First-principles data

| Formula | Symmetry | Case | Functional | Remark | Formation enthalpy [eV] |
|---|---|---|---|---|---|
| RbKPdBr4 | Pmmm, No. 47 | neutral potassium vacancy defect, 28-atom simulation cell, with respect to the elemental phases | DFT-PBEsol | - | 4.2 |
| Hf2ZrN | Pnna | neutral N vacancy, 32-atom cell, from the pure elements | DFT-HSE06 | doubtful: it includes the strain energy of another functional's geometry | 4.0 |
| NaCaYF6 | P3, No. 143 | neutral hydrogen interstitial defect, 27-atom simulation cell, with respect to the elemental phases | AM05 | doubtful: it includes the strain energy of another functional's geometry | 3.0 |
| In5Al2Sb7 | P1, No. 1 | neutral indium vacancy defect (site 3 of 3), 42-atom simulation cell, with respect to the elemental phases | DFT-r2SCAN | doubtful | 2.9 |
| MgZr3Pt2PdAl2 | Cm, No. 8 | neutral magnesium on the platinum site, 27-atom simulation cell, with respect to the elemental phases | r2SCAN+SOC | doubtful: it includes the strain energy of another functional's geometry | 3.1 |
| ScTi5Co6 | Immm, No. 71 | neutral cobalt on the titanium site (site 2 of 3), 24-atom simulation cell, with respect to the elemental phases | r2SCAN+rVV10 | - | 1.1 |
| Ba4BiTeO | P21/m, No. 11 | neutral barium vacancy defect (14-fold site), 28-atom simulation cell, with respect to the elemental phases | DFT-HSE06 | doubtful: it includes the strain energy of another functional's geometry | -0.4 |
| WTi3O8 | P2/m | neutral Ti vacancy (site 2 of 2), 24-atom cell, from the pure elements | DFT-r2SCAN | doubtful | 6.5 |
| Sc2InAl2N5 | Imm2, No. 44 | neutral indium on the scandium site (site 2 of 2), 50-atom simulation cell, with respect to the elemental phases | optB88-vdW | doubtful: it includes the strain energy of another functional's geometry | 5.3 |
| VWRu6 | P-6m2, No. 187 | neutral tungsten on the ruthenium site (site 2 of 2), 24-atom simulation cell, with respect to the elemental phases | DFT-r2SCAN | - | 0.1 |
| Al7P3As4 | R3m, No. 160 | neutral phosphorus vacancy defect (site 1 of 3), 56-atom simulation cell, with respect to the elemental phases | BEEF-vdW | doubtful: it includes the strain energy of another functional's geometry | 4.0 |
| V7Ru | Im-3m, No. 229 | neutral ruthenium vacancy defect, 32-atom cell, Ru-rich growth conditions | r2SCAN-L | doubtful: it includes the strain energy of another functional's geometry | 4.2 |
| SrMg3SnN4 | Cm, No. 8 | neutral magnesium vacancy defect (site 3 of 3), 27-atom simulation cell, with respect to the elemental phases | PBEsol+D3(BJ) | doubtful: it includes the strain energy of another functional's geometry | 6.3 |
| Pd5Ag4 | I4/mmm, No. 139 | neutral silver vacancy defect, 27-atom cell, Ag-rich growth conditions | DFT-r2SCAN | - | 1.4 |
| Li2H4O2BrI | Pmm2, No. 25 | neutral iodine on the bromine site, 40-atom simulation cell, with respect to the elemental phases | PET-OMat-S (machine-learned potential) | - | 0.6 |
| Hf4Ti2Al3C3 | C2/c | neutral Al-on-Ti antisite, 24-atom cell, from the pure elements | AM05 | doubtful: it includes the strain energy of another functional's geometry | 2.1 |
| Hf5Mo5Ge6 | P321 | neutral Hf vacancy (15-fold site), 32-atom cell, from the pure elements | DFT-PBEsol | - | 2.7 |
| Na4MgSi2Se6 | C2, No. 5 | neutral sodium vacancy defect (site 3 of 4), 26-atom simulation cell, with respect to the elemental phases | DFT-HSE06 | doubtful: it includes the strain energy of another functional's geometry | 3.3 |
| SrScCuSeTe2 | Cmcm, No. 63 | neutral scandium on the strontium site, 36-atom simulation cell, with respect to the elemental phases | DFT-PBEsol | - | 2.0 |
| InGa2AlP4 | P3m1, No. 156 | neutral gallium vacancy defect (site 1 of 2), 32-atom simulation cell, with respect to the elemental phases | vdW-DF-C09 | doubtful: it includes the strain energy of another functional's geometry | 4.1 |
| Hf4SSe7 | P3m1, No. 156 | neutral selenium vacancy defect (site 4 of 7), 36-atom simulation cell, with respect to the elemental phases | PET-OMat-S+D3(BJ) (machine-learned potential) | - | 3.4 |
| LaYBiTe | R3m | neutral Bi-on-Y antisite, 52-atom cell, from the pure elements | SCAN+rVV10 | doubtful: it includes the strain energy of another functional's geometry | 2.9 |
| Cs2RuCl2Br4 | I4/mmm, No. 139 | neutral chlorine vacancy defect, 36-atom simulation cell, with respect to the elemental phases | DFT (LDA) | doubtful: it includes the strain energy of another functional's geometry | 2.1 |
| KAg2FeV2O8 | P-3, No. 147 | neutral potassium on the silver site, 42-atom simulation cell, with respect to the elemental phases | DFT-r2SCAN | not the ground state | -2.7 |
| Pd5SnSe | P4/mmm, No. 123 | neutral palladium vacancy defect (11-fold site), 28-atom simulation cell, with respect to the elemental phases | PET-OMat-S (machine-learned potential) | - | 0.5 |
| In2GaP2As | I-4m2, No. 119 | neutral lithium interstitial defect, 30-atom simulation cell, with respect to the elemental phases | r2SCAN+D3(BJ) | - | 0.2 |
| La4InCl5 | P-1, No. 2 | neutral chlorine self-interstitial, 30-atom simulation cell, with respect to the elemental phases | DFT-HSE06 | doubtful: it includes the strain energy of another functional's geometry | -3.2 |
| Y2ScN3 | Cmc21, No. 36 | neutral hydrogen interstitial defect, 36-atom simulation cell, with respect to the elemental phases | DFT (LDA) | doubtful: it includes the strain energy of another functional's geometry | 0.5 |
| AuCu | Pmma, No. 51 | neutral copper vacancy defect, 32-atom cell, Cu-rich growth conditions | r2SCAN+rVV10 | doubtful: it includes the strain energy of another functional's geometry | 0.7 |
| Mg2Hf2Ti | I4/mmm, No. 139 | neutral hydrogen interstitial defect, 25-atom simulation cell, with respect to the elemental phases | DFT-HSE06 | doubtful: it includes the strain energy of another functional's geometry | -0.8 |
| Si2GeSn | P-3m1, No. 164 | neutral silicon vacancy defect (next to 1 Ge and 3 Sn), 32-atom simulation cell, with respect to the elemental phases | DFT-PBEsol | - | 1.2 |
| PtNi3 | Cmmm | neutral Ni vacancy (site 2 of 3), 32-atom cell, Ni-rich | r2SCAN+rVV10 | doubtful: it includes the strain energy of another functional's geometry | 1.5 |